Simulation summary

compound & space group & system & measured & functional & remark & result \\
\hline
NF3 adsorbed on Si(100)-(2×1), with one Cl on each dimer atom & - & coverage 0.85 per nm², intact & - & HSE06-D3//r2SCAN+rVV10 & not checked against measurements; at best metastable, as a reacted form is lower in r2SCAN+rVV10 & adsorption energy (negative if bound) -0.11 eV \\
clean silicon (001) surface with a 2×1 reconstruction & - & reaction Sn (second layer) + Si (top layer) → Sn (top layer) + Si (second layer) (direct exchange between the top two layers; the two bonded atoms swap places directly, with no adatom or vacancy to help), 2.36 nm² cell & - & r2SCAN+rVV10 & not checked against measurements; a bare dimer is flat rather than buckled in some state & activation barrier 1.12 eV; reverse barrier 1.57 eV \\
monolayer MoS2, after replacing 5.7 S per nm² by O & - & 1.40 nm² cell & - & RPBE//r2SCAN+rVV10 & - & shift of the vacuum level from the unmodified surface (against the potential deep in the slab) 0.61 eV \\
a shorted capacitor of tetragonal (P4mm) BaTiO3 (001) between Ni-ended NiAl(001) electrodes & - & 17 cation planes thick, ending in BaO, CsCl-type NiAl strained to fit the film, abrupt single-domain model, at the interface that the polarization points toward & - & r2SCAN+rVV10 & not checked against measurements & distance from the film's outermost cations to the electrode's first plane 2.87 Å; buckling of the electrode's first plane 0.14 Å; Bader charge of the nearer half of the electrode -1.20 e/nm²; mean Bader charge of the film's outermost O -1.25 e; greatest height of the film's O beyond its outermost cations -0.11 Å \\
a shorted capacitor of wurtzite Al0.67Sc0.33N (0001) between TiN(001) electrodes & - & 8 cation planes thick, ordered alloy with zigzag chains of the rarer cation, rock-salt TiN strained to fit the film, abrupt single-domain model & - & LDA on r2SCAN+rVV10 geometries & the same calculation in HSE06 missed its lab check; the electrode is strained by up to 5.6%; a band edge is near the Fermi level in r2SCAN+rVV10, so carriers may spill into the film & electron barrier (interface that the polarization points away from) 0.92 eV; electron barrier (interface that the polarization points toward) -0.02 eV; hole barrier (interface that the polarization points away from) 1.55 eV; hole barrier (interface that the polarization points toward) 2.49 eV \\
TiO$_{2}$ (rutile phase, 16-f.u. supercell, 1 Ti replaced with Sn) & - & stress-free & - & DFT-LDA & not checked against measurements & energy relative to 0.937 rutile TiO2 + 0.063 rutile SnO2 23.2 meV per formula unit \\
Re$_{2}$Al & No. 139 & Re on the Al site (Re$_{\mathrm{Al}}$) & - & PBEsol + dilute-defect thermodynamics with r2SCAN vibrations & not checked against measurements & log10 of the equilibrium concentration per lattice site at 400 °C (stoichiometric crystal) -10.1; log10 of the equilibrium concentration per lattice site at 400 °C (0.2 at.% excess Al) -17.6; log10 of the equilibrium concentration per lattice site at 400 °C (0.2 at.% excess Re) -2.7 \\
hydroxylated monoclinic HfO2(-111), with 2.3 terminal OH and 2.3 bridging OH per nm² & - & C atom (bonded to 3 H and Si; one of 3 alike) of intact adsorbed trimethyl(pyrrolidino)silane, coverage 0.76 per nm² & - & HSE06 ΔSCF on r2SCAN+rVV10 geometries & its lab check passed, but had no case like this & core-level C 1s binding energy (from the vacuum level of the adsorbate-free surface, calibrated to one measured line) 289.28 eV \\
titanium(III) nitride (TiN) & No. 225 & (210) facet, 16.1 Å slab, relaxed in the 1×1 cell, cut between atomic planes 0.95 Å apart, with Ti and N outermost on both sides & TiN (Fm-3m): work function 4.7 eV & DFT (r2SCAN) & r2SCAN probably overstates the clean faces' magnetism & work function 2.82 eV \\
reaction Mo(C2H5)Cp2Cl* → MoCp2Cl* + C2H5* on Mo(110) & - & - & - & harmonic transition-state theory on r2SCAN+rVV10//rev-vdW-DF2 & the same calculation in rev-vdW-DF2 missed its lab check on barriers; a lower path, on which other bonds change too, may exist & log10 of the forward rate constant in s⁻¹ (200 °C) 4.0; log10 of the forward rate constant in s⁻¹ (300 °C) 5.6; log10 of the forward rate constant in s⁻¹ (400 °C) 6.7; log10 of the backward rate constant in s⁻¹ (300 °C, per site at unit coverages) -0.1 \\
Al7BN8 & Cm & Ti on Al's site, an ordered alloy, on the 4b site with 4 N neighbours at a mean 1.90 Å & - & DD-RSH-CAM & - & distance from the Ti atom to its nearest neighbour, N (charge -2) 2.01 Å; displacement of the Ti atom from the lattice site (charge -2) 0.29 Å; distance from the Ti atom to its nearest neighbour, N (charge -4) 2.02 Å; displacement of the Ti atom from the lattice site (charge -4) 0.30 Å \\
zinc-blende cadmium monosulfide & No. 216 & Co interstitial defect (Co$_{\mathrm{i}}$) & - & DFT (r2SCAN) & - & distance from the Co atom to its nearest neighbour, S (charge +2) 2.36 Å; distance from the Co atom to its nearest neighbour, S (charge +1) 2.29 Å \\
non-crystalline InGaZnO$_{4}$ formed by cooling at 270 kelvin per picosecond & - & In atom (neighbours O at 2.11, 2.12, 2.12, 2.17 and 2.21 Å; nearest metal Zn at 3.13 Å; 4.8 Å from the defect) at an O vacancy (charge +1; the missing O was bonded to 1 In, 1 Ga and 2 Zn; nearest metals Ga at 1.9 Å, In at 2.2 Å, Zn at 2.4 Å, Zn at 2.6 Å and Ga at 3.4 Å) & - & HSE06 on r2SCAN geometries & a learned potential made the glass; this form is never the stable one in HSE06 & net s spin on the atom (in its PAW sphere) 0.002 electrons; net p spin on the atom (in its PAW sphere) 0.001 electrons; net d spin on the atom (in its PAW sphere) 0.001 electrons \\
uncovered Ru(0001) surface & - & reaction Ni(CO)4 → Ni(CO)3* + CO* (dissociative adsorption), 1.01 nm² cell & - & r2SCAN+rVV10 & not checked against measurements & reaction energy (from the separated reactants to the product, at the best site found) -4.58 eV \\
Ga2O3 & C2/m & β-gallia-type structure, axes b < c < a, β = 104°, in uniaxial strain normal to (001), lateral lattice held & - & DFT (r2SCAN) & - & strain energy (at 1.2% tensile strain) 1.6 meV/atom; strain energy (at 3% tensile strain) 9.8 meV/atom; strain energy (at 6% tensile strain) 38.4 meV/atom; strain energy (at 7.5% tensile strain) 58.9 meV/atom; strain energy (at 9% tensile strain) 83.1 meV/atom \\
Al adatom on fcc Ir(100), one per surface cell & - & 118 Å² surface cell & - & PBEsol + Boltzmann transport & the same calculation in r2SCAN missed its lab check & diffuseness 1 - p of electron scattering (share of drift momentum lost, 0 if specular) 0.377; added resistivity times thickness per surface of a thick film 2.77 μΩ cm nm; diffuse-scattering cross-section per defect 13.5 Å²; rise in resistivity times thickness over the clean surface's, scaled to one defect per nm² 0.99 μΩ cm nm \\
amorphous HfO$_{2}$ MIM capacitor with Pt(111) electrodes & - & Pt atom (bonded to 9 Pt at 2.69 to 2.92 Å and 2 Hf at 2.98 to 3.46 Å; in the electrode's outer plane) in a stack & - & DFT (r2SCAN) & one small model of the interface; the stack has a lower, rebuilt form & Bader charge of Pt (ground state) -0.28 e \\
non-crystalline In–Ga–Zn oxide with [In]:[Ga]:[Zn] = 2:1:1 & - & O atom (bonded to 1 Ga and 2 Zn; 2.42 Å from the defect) at interstitial H (charge -1; as H on metal; nearest metals In at 1.8 Å, Zn at 1.9 Å, Zn at 1.9 Å, Zn at 2.3 Å and Ga at 3.2 Å) & - & LAK on r2SCAN geometries & such values missed their lab check; a learned potential made the glass; usually not the lowest form at this charge & quadrupole coupling C_Q of ¹⁷O 4.03 MHz \\
amorphous In-Ga-Zn oxide (In:Ga:Zn = 4:1:1) & - & In atom (bonded to 5 O; 3.48 Å from the defect) at an O vacancy holding one H (charge +1; as H on metal; the missing O was bonded to 4 In; nearest metals In at 2.0 Å, In at 2.3 Å, In at 2.6 Å, In at 2.6 Å and In at 3.5 Å) & - & DFT (r2SCAN) & such values missed their lab check, which had only other elements; a learned potential made the glass & quadrupole coupling C_Q of ¹¹⁵In 333 MHz; field-gradient asymmetry η 0.40 \\
an O vacancy in amorphous In-Ga-Zn oxide (In:Ga:Zn = 1:3:2) & - & mean over O sites bonded to 1 In + 2 Ga + 1 Zn & - & DFT (r2SCAN) & a learned potential made the glass; not checked against measurements & energy relative to the average O site (charge +2) -0.19 eV \\
amorphous InZnO_x (In/Zn = 1/2) & - & Zn atom (bonded to 4 O; 3.65 Å from the defect) at an O vacancy holding one H (charge +1; as H on metal; the missing O was bonded to 3 In and 1 Zn; nearest metals Zn at 2.1 Å, In at 2.1 Å, In at 2.6 Å, In at 3.1 Å and In at 3.2 Å) & - & DFT (r2SCAN) & not checked against measurements; a learned potential made the glass; without the cell's charged background, about 0.2 eV higher per unit of positive charge; with the core hole its sign may differ & initial-state Zn 1s binding-energy shift (relative to its element's mean in the defect-free film) -0.11 eV; initial-state Zn 1s binding-energy shift (relative to the same atom without the defect) 0.03 eV \\
a-InGaZnO (In:Ga:Zn = 2:1:2) with one O atom replaced by F & - & at an O site originally bonded to Ga at 1.82 Å, Ga at 1.85 Å, Zn at 1.98 Å, Fermi level at the conduction band minimum, against ½F2 and ½O2 & - & hybrid DFT (HSE06) & a learned potential made the glass; not checked against measurements; one site in one model; includes a lasting rearrangement of the glass & formation energy (charge -1) 0.97 eV \\
reaction Al(dmap)(CH3)* → Al(CH3)* + dmap* on Ni(111) & - & dmap: 1-dimethylamino-2-propoxide & - & optB88-vdW//rev-vdW-DF2 & this method puts whole depositions too far uphill & reaction energy (each species adsorbed separately) 0.40 eV \\
alpha-quartz silicon(IV) oxide & No. 154 & F–H defect pair (F$_{\mathrm{O}}$–H$_{\mathrm{i}}$), in its lowest form at each charge & - & hybrid DFT (HSE06) & the pair may not be bound; not checked against measurements & transition level above the valence band top at a hydrostatic volume change of -1.5% (0/-2) 7.285 eV; transition level above the valence band top at a hydrostatic volume change of +1.5% (0/-2) 7.309 eV; transition level above the valence band top at -2% biaxial strain in the (001) plane (0/-2) 7.258 eV; transition level above the valence band top at +2% biaxial strain in the (001) plane (0/-2) 7.322 eV; transition level above the valence band top at -1% strain under uniaxial stress along [100] in the most favourable orientation (0/-2) 7.301 eV; transition level above the valence band top at +1% strain under uniaxial stress along [100] in the most favourable orientation (0/-2) 7.300 eV \\
[Zr(C$_{4}$H$_{4}$O$_{6}$)(H$_{2}$O)$_{6}$]²⁺ dissolved in water & - & square antiprismatic, singlet, ligand bound by 1 alcohol O and 1 carboxyl O, protonated at alcohol O and carboxyl O; ligand, in any protonation state: L-tartrate & - & B3LYP-D4/C-PCM with no outer waters & - & O-H bond length of the most positive H 0.972 Å; zero-point energy 636.8 kJ/mol; coordination number of Zr 8 \\
Cs & Im-3m & r2SCAN structure & - & r2SCAN + spin-orbit coupling + Boltzmann transport with a constant mean free path & not checked against measurements & transverse orbital magnetoresistance Δρ/ρ (averaged over three axes, with field times mean free path at 100 T nm) 0.010 %; transverse orbital magnetoresistance Δρ/ρ (averaged over three axes, with field times mean free path at 1000 T nm) 0.34 %; longitudinal orbital magnetoresistance Δρ/ρ (averaged over three axes, with field times mean free path at 100 T nm) 0.007 %; longitudinal orbital magnetoresistance Δρ/ρ (averaged over three axes, with field times mean free path at 1000 T nm) 0.22 % \\
Hf$_{0.5}$Zr$_{0.5}$O$_{2}$, tetragonal, S.G. P42/nmc, 6.25% of cation sites occupied by Si & - & clamped to the polar phase's (001) plane at 0% biaxial strain, in its own lowest orientation, one quasi-random Hf15Zr15Si2O64 cell & - & r2SCAN+rVV10 & the tetragonal cell is distorted, and is tetragonal only on average & effective coordination number of Si 4.0; mean bond length of Si 1.667 Å; effective coordination number of Hf 6.1; mean bond length of Hf 2.110 Å; effective coordination number of Zr 6.5; mean bond length of Zr 2.142 Å \\
non-crystalline In–Ga–Zn oxide with [In]:[Ga]:[Zn] = 1:2:1 & - & In atom (bonded to 6 O; 3.63 Å from the defect) at an O vacancy holding one H (charge -1; as H on metal; the missing O was bonded to 3 Ga; nearest metals Ga at 1.4 Å, Zn at 2.0 Å, Ga at 2.3 Å, Zn at 3.0 Å and Ga at 3.2 Å) & - & DFT (r2SCAN) & such values missed their lab check, which had only other elements; a learned potential made the glass; metals trap two of the electrons, and in HSE06 such forms are almost never as stable as charge +1; the sign means little, as η is near 1 & quadrupole coupling C_Q of ¹¹⁵In 195 MHz; field-gradient asymmetry η 0.96 \\
bare W(110) slab & - & inhibitor layer of benzotriazole (bound by benzotriazole → C6H5N3*), 1.48 nm² cell & - & rev-vdW-DF2//r2SCAN+rVV10 & r2SCAN+rVV10 missed its lab check on layers' densities and losses; sensitive to the site & saturation coverage (until sites run out or further molecules gain over 2.0 eV less than the first) 2.0 molecules per nm² \\
aqueous cleavage of the Si-O bond of Si(OH)2-O in the ring Si(OH)2O(Si(OH)2O) (a cluster model of strained SiO2) by OH⁻ & - & 3 further explicit waters, etchant at 1 mol/L, associative path & - & r2SCAN-D4/SMD//B3LYP-D4 & this method missed its lab check; the change with temperature is unreliable & log10 of the Eyring rate per bond in s⁻¹ (80 °C, 1 mol/L of etchant) 7.4 \\
the second transition state in the aqueous cleavage of the Si-N bond of Si(NH2)2F-N(SiH3)2 (a cluster model of silicon nitride) by OH⁻ & - & 3 further explicit waters, etchant at 1 mol/L, associative path; at this point: Si-N breaks & - & B3LYP-D4/C-PCM & - & Si-N distance (bond to the leaving group) 2.612 Å; magnitude of the imaginary frequency 71 cm-1 \\
cubic boron monoarsenide & - & Hf-for-B substitution (Hf$_{\mathrm{B}}$), charge +1, Hf relaxed off the site, no free-carrier scattering & - & PBEsol (partly with r2SCAN force constants) + T-matrix and Boltzmann transport & the same calculation in r2SCAN missed its lab check on dopants that give free carriers; from a small supercell, whose images affect the defect strongly & threshold defect concentration (lowering the lattice thermal conductivity at 300 K by 10%) 3.2e+17 cm⁻³; threshold defect concentration (lowering the lattice thermal conductivity at 300 K by 50%) 3.2e+18 cm⁻³ \\